r2SCAN+rVV10 run on amorphous SiC:H dielectric whose H atomic fraction is 42% (represented by Si40C44H60), reaction Si-CH3 + H2S → Si-SH + CH4 of one molecule with one Si-CH3 bond, lowest found in a search over such bonds (remark: this method missed its lab check on reaction energies; the glass is a bond-switching model) finished: reaction energy ΔE (from the isolated molecule and bare glass, byproduct released as gas, negative if favorable) = -0.96 eV
HSE06 run on O vacancy with added H near the amorphous Al2O3/amorphous InGaZnO4 interface, 6.6 Å into the amorphous InGaZnO4 from interface 2 (remark: one site in one model; a lower structure may be missing; the passivant doesn't stay bonded at the defect; includes a wider rearrangement of the stack; its depth differs with its charge; not checked against measurements) finished: H binding energy at fixed charge state q = +2 (free-atom reference, positive = bound) = 1.97 eV
r2SCAN with a full core hole run on gallium zinc oxide (amorphous, 1 Ga per 2 Zn), O atom (neighbours Zn at 1.82 Å (which has 3 O), Zn at 1.93 Å (4 O), Zn at 1.95 Å (5 O); 3.61 Å from the defect) at an O vacancy (charge +2; the missing O was bonded to 2 Ga and 2 Zn; nearest metals Zn at 2.1 Å, Ga at 2.5 Å, Ga at 2.6 Å, Ga at 2.6 Å and Zn at 2.7 Å), 1 eV broadening, energy scale calibrated to ZnO's measured peak (remark: not checked against measurements; a learned potential made the glass) finished: absolute height of the 1st of 3 peaks in the oxygen K-edge absorption spectrum = 0.95 Mb, O K-edge XANES peak height (absolute cross section, 2nd of 3 peaks) = 0.75 Mb, σ_peak (O K-edge XAS, peak 3 of 3) = 0.45 Mb
r2SCAN ΔSCF on r2SCAN+rVV10 geometries run on amorphous Al2O3 surface at a coverage of 7.2 F atoms per nm², surface Al atom (bonded to F and 4 O, and to As of the adsorbate; 1.8 Å below the adsorbate-free surface's top heavy atom) beside intact adsorbed AsH3, coverage 0.90 per nm² (remark: its lab check passed, but had no case like this; one small patch, and a learned potential made the glass; the surface is metastable, as it has a lower form) finished: Al 2p3/2 binding energy shift relative to the substrate peak = 0.55 eV, initial-state part of BE(Al 2p3/2) − BE(substrate Al 2p3/2) = 0.61 eV, Al 2p3/2 XPS shift due to final-state effects, measured from the substrate's own peak = -0.06 eV
PBEsol ΔSCF on r2SCAN+rVV10 geometries run on clean AlN(10-10), C atom (in C2H5Zn; bonded to 2 H, C and Zn) of the adsorbed product of the step ZnEt2 → ZnEt* + Et*, coverage 1.08 per nm² (remark: not checked against measurements; the product may have lower forms) finished: ΔBE(C 1s) relative to C bonded to 2 H, C and Zn in gaseous ZnEt2 = -0.28 eV
r2SCAN+rVV10 on r2SCAN geometries run on Ni_i in amorphous SrTiO3, charge +2, Fermi level at mid-gap, mean over cells' lowest sites (remark: not checked against measurements; a learned potential made the glass) finished: solution energy relative to bulk Ni = 0.06 eV, solution energy with a gas-phase Ni atom as reference = -4.79 eV
PBE0-D3(BJ) on r2SCAN+rVV10 geometries run on amorphous-phase As2Se3, one H2O molecule, at one cell's bottleneck, centred 2.18 Å from the nearest atom of the undisturbed glass, closest contact H to Se 2.22 Å (remark: not checked against measurements; a learned potential made the glass; a lower path may be missing) finished: permeation energy barrier ΔE_perm (top of the easiest pathway through the glass, with the free gas as zero) = 0.20 eV, diffusion energy barrier ΔE_diff (top of the easiest pathway through the glass, with the lowest-energy site as zero) = 0.76 eV
ωB97M-V/SMD//B3LYP-D4 run on the second intermediate in the aqueous cleavage of the Si-N bond of Si(NHSiH3)2(NH2)-NHSiH3 (a cluster model of silicon nitride) by water (helped by NH3), 3 further explicit waters, etchant at 1 mol/L, associative path; at this point: adduct finished: Si–N(leaving group) Wiberg bond index = 0.70, central Si atomic charge (IAO) = 1.70 e, q_IAO(leaving N) = -1.15 e, Si-O WBO (newly formed bond) = 0.56
r2SCAN+rVV10 on rev-vdW-DF2 geometries run on bare Ta(110) surface, ordered monolayer of the alkyne C14H26 (R-C≡CH → RCC* + ½ H2, R = dodecyl) (remark: this kind of calculation missed its lab check) finished: most stable coverage by energy per molecule (among 3.72, 4.35 and 5.21) = 3.72 molecules/nm²
PBEsol run on wurtzite GaN with Ca on 18.8% of the cation sites and compensating vacancies on 6.25% of the N sites, stress-free, one quasi-random Ga39Ca9N45 cell (remark: not checked against measurements; the gap is narrow, which makes responses unsure) finished: open-circuit longitudinal sound velocity along the c axis = 6.73 km/s
r2SCAN run on 4H-SiC, N dopant on a C site adjacent to antisite C on the Si sublattice, 4H polytype, charge 0, Cs symmetry, atom: the defect's N, with 3 Si as neighbours finished: largest principal self-force constant with all other atoms frozen = 30.3 eV/Å², on-site force constant along the intermediate principal axis (all other atoms fixed) = 29.5 eV/Å², lowest eigenvalue of the single-atom Hessian (all other atoms frozen) = 10.7 eV/Å²
LDA run on ZnS (wurtzite), Cd content 41.7% of cation sites, stress-free, one quasi-random Zn28Cd20S48 cell (remark: not checked against measurements) finished: squared thickness-mode coupling factor k_t² = 0.9 %
r2SCAN run on zircon-type HfSiO4, Cu dopant on a Hf site finished: minimum Cu–O interatomic distance in charge state -3 = 2.17 Å, Cu displacement from the ideal lattice site, charge state -3 = 0.01 Å
HSE06 run on zircon (ZrSiO4), Ca dopant on a Si site (remark: this charge state isn't settled) finished: minimum Ca–O interatomic distance in charge state 0 = 2.07 Å, Ca displacement from the ideal lattice site, charge state 0 = 0.70 Å, minimum Ca–O interatomic distance in charge state -2 = 2.02 Å, Ca displacement from the ideal lattice site, charge state -2 = 0.68 Å
PBEsol on HSE06 geometries run on rutile SnO2 in P42/mnm, No. 136, Ru dopant on a Sn site, charge +1, spin 3/2, about D2h symmetry, nucleus: Ru with 6 O at 1.95 to 1.98 Å, part of the defect and with the most spin (remark: not checked against measurements) finished: ¹⁰¹Ru NQCC (eQV_zz/h) = 43.1 MHz
ωB97X-D3(BJ) run on pre-reactive complex for gas-phase ligand exchange between NiCl2 and GeH4 to form NiHCl and GeH3Cl, triplet finished: Ge-Cl internuclear distance for the bond formed in going from reactants to products = 3.62 Å, MBO(Ge–Cl) for the bond formed during the reaction = 0.00
HSE06 run on ZnTe in F-43m, vacancy of Te next to a vacancy of Zn, in its lowest form at each charge (remark: not checked against measurements) finished: minimum principal component of the elastic dipole tensor, charge state -2, Fermi level at the valence band maximum (positive for expansion) = -13.5 eV, intermediate principal double-force moment of the defect (elastic dipole, positive = expansive), charge -2, Fermi level at the top of the valence band = -7.7 eV, largest principal elastic dipole component, q = -2, Fermi level referenced to and set at the VBM (positive sign for lattice dilation) = -6.3 eV
r2SCAN run on cubic Mo3Si in Pm-3n, No. 223, Ir impurity, rich limits set by the pure elements or spontaneous vacancies, ignoring other compounds (remark: this method missed its lab check; this route is in doubt) finished: activation energy for Mo-vacancy-mediated diffusion at equilibrium under Mo-rich conditions, referenced to the most stable site = 5.46 eV, equilibrium activation energy Q for diffusion via Mo vacancies in the Si-rich limit, measured from its lowest-energy site = 3.95 eV
PBEsol run on zinc blende GaN co-doped with 16.7% Zn and 16.7% Ge on the cation sites, stress-free, one quasi-random Ga32Zn8Ge8N48 cell (remark: not checked against measurements) finished: relative energy with respect to the wurtzite phase = -13.0 meV per formula unit
optB88-vdW//rev-vdW-DF2 run on the reaction Al(CH3CH(CH2)CH3)3* + CuI* → Al(CH3CH(CH2)CH3)3I* + Cu* on Al/Cu-terminated η2-CuAl(001) (axes b < c < a) (remark: this method puts whole depositions too far uphill; a pose with a barely broken bond is lower) finished: reaction energy at infinite separation of the adsorbed species = 0.54 eV
harmonic transition-state theory on rev-vdW-DF2 run on CH2C(O)O + O → CHC(O)O + OH reaction with all species adsorbed on Ir(100) (remark: this method missed its lab check on barriers) finished: base-10 logarithm of the per-site forward rate constant in s⁻¹ at 200 °C and unit coverages = 1.8, base-10 logarithm of the per-site forward rate constant in s⁻¹ at 300 °C and unit coverages = 3.8, base-10 logarithm of the per-site forward rate constant in s⁻¹ at 400 °C and unit coverages = 5.1, common logarithm of the rate constant of the back reaction in s⁻¹ per site, at 300 °C and unit coverages = 1.1
LAK on r2SCAN geometries run on indium gallium oxide (amorphous, 1 In per 5 Ga), O atom (bonded to 3 Ga; 2.86 Å from the defect) at an O vacancy holding one H (charge -1; as H on metal; the missing O was bonded to 3 Ga; nearest metals Ga at 1.4 Å, Ga at 1.9 Å, Ga at 2.0 Å, Ga at 3.2 Å and Ga at 3.5 Å) (remark: such values missed their lab check; a learned potential made the glass; metals trap two of the electrons, and in HSE06 such forms are almost never as stable as charge +1) finished: C_Q (e²qQ/h) of ¹⁷O = 4.96 MHz
DD-PBE0 on HSE06 geometries run on C in Fd-3m, Be on C's site next to a vacancy of C, charge -3, spin 1/2, about Cs symmetry, nucleus: C with 4 C at 1.49 to 1.55 Å, 1.49 Å from the atom with the most spin, mean of 2 alike finished: A_iso(¹³C) = -10.4 MHz, dipolar ¹³C hyperfine coupling constant T (A∥ = a_iso + 2T) = 0.80 MHz, net spin within the atom's Voronoi cell = -0.003 electrons
r2SCAN run on Nb in Im-3m, Ti-O pair (Ti on Nb's site and interstitial O), 108-site supercell, 1.95 Å apart, sharing 4 host neighbours, O beside 5 Nb finished: change in relaxation volume upon pair formation = -1.4 Å^3, maximum host-atom displacement = 0.37 Å, q_Bader(Ti) = 0.95 e, nearest Ti–Nb separation = 2.74 Å, offset Δr(Ti) from the lattice site = 0.37 Å, q_Bader(O) = -1.39 e
LAK with a full core hole on r2SCAN geometries run on indium gallium oxide (amorphous, 3 In per 1 Ga), O atom (neighbours Ga at 1.87 Å (which has 5 O), Ga at 1.92 Å (4 O), In at 2.33 Å (6 O), In at 2.45 Å (6 O); 1.84 Å from the defect) at an O vacancy (charge +2; the missing O was bonded to 3 In and 1 Ga; nearest metals In at 2.1 Å, Ga at 2.4 Å, In at 2.5 Å, In at 2.7 Å and Ga at 3.3 Å), 1 eV broadening, energy scale calibrated to ZnO's measured peak (remark: not checked against measurements; a learned potential made the glass) finished: absolute height of the 1st of 3 peaks in the oxygen K-edge absorption spectrum = 1.13 Mb, O K-edge XANES peak height (absolute cross section, 2nd of 3 peaks) = 0.60 Mb, σ_peak (O K-edge XAS, peak 3 of 3) = 0.81 Mb
harmonic transition-state theory on optB88-vdW//rev-vdW-DF2 run on SiH3CH3* dissociating to SiH2CH3* + H* on Ni/Si-terminated NiSi(111) at 1.9 Me-amd/nm², 1.54 nm² cell, Me-amd: N,N'-dimethylacetamidinate (remark: the same calculation in rev-vdW-DF2 missed its lab check on clean surfaces' barriers; the layer rearranges into a higher form than its reference, and a lower one may exist; the search may have missed a lower arrangement of the layer) finished: common logarithm of the rate constant of the back reaction in s⁻¹ per site, at 300 °C and unit coverages = 0.8
B3LYP-D4/C-PCM run on first transition state in the aqueous cleavage of the Si-O bond of Si(OH)3-OSn(OH)3 (a cluster model of a silicate of Sn) by water, 3 further explicit waters, in pure water, associative path; at this point: Si-O forms finished: r(Si–O_leaving) = 1.748 Å, absolute value of the imaginary frequency = 110 1/cm, bond-forming Si–O distance = 2.228 Å, angle between the forming bond and the leaving-group bond = 177 deg
r2SCAN+rVV10 run on unsupported 8-cation-layer Hf0.5Zr0.5O2 (011) slab cleaved from the monoclinic P21/c phase, Hf and Zr in alternate planes, with 3 HCl taken up on each face per 38 Å² cell (remark: not checked against measurements; some molecules are loosely bound and turn easily; sensitive to the arrangement of H) finished: mean bond length of Cl bound to 1 cation (at the face with the higher vacuum level) = 2.41 Å, mean Bader charge of Cl bound to 1 cation (at the face with the higher vacuum level) = -0.64 e, mean Bader charge of ClH bound to no cations (at the face with the higher vacuum level) = -0.02 e, average bond length d_avg of O coordinated to 3 metal atoms at the surface with higher E_vac = 2.08 Å, avg. O Bader charge (bound to 3 cations, higher-E_vac face) = -1.30 e, mean length of the bonds from μ_2-OH to cations on the higher-vacuum-level face = 2.11 Å
HSE06 run on zincblende GaP, H at an interstitial site adjacent to a Mg dopant on a Ga site, charge -1, spin 1/2, about Cs symmetry (remark: this charge is never the stable one) finished: total gallium spin population = 0.37 electrons, total hydrogen spin population = 0.21 electrons, total magnesium spin population = 0.04 electrons, total phosphorus spin population = 0.38 electrons
r2SCAN on r2SCAN+rVV10 geometries run on hydroxylated monoclinic HfO2(001) surface (7.6 bridging OH/nm²), surface Hf atom (bonded to 7 O; 1.3 Å below the adsorbate-free surface's top heavy atom) beside reacted XeF2 (split into Xe (with no bond to the surface) and 2 × F (on Hf)), coverage 0.95 per nm² (remark: other products may be lower) finished: Bader effective charge of hafnium in the ground state = 2.61 e, QTAIM charge of Hf in the presence of the core hole, including the hole's charge = 2.75 e
PBE0-D3(BJ)/SMD//B3LYP-D4 run on the aqueous cleavage of the In-As bond of In(OH)2(H2O)-AsH2 (a cluster model of InAs) by HCl, 3 further explicit waters, etchant at 1 mol/L, its parts already together, a path on which the metal first binds the new group (remark: this method missed its lab check; in ωB97M-V/SMD it lies below a neighboring minimum, so is no barrier from that side; includes the metal's uptake of water; the metal may hold too few waters) finished: ΔG(TS3, In–As cleavage) vs. separated reactants at 25 °C = -10.0 kJ mol⁻¹
r2SCAN run on non-polar orthorhombic (Pbcn) HfO2 with Sr on 6.25% of the cation sites and compensating vacancies on 3.12% of the O sites, with the dopants filling adjacent cation planes in turn, normal to the polar phase's c axis, stress-free, Hf30Sr2O62 cell (remark: not checked against measurements) finished: energy above the polar orthorhombic phase (Pca2_1) = 46.4 meV per formula unit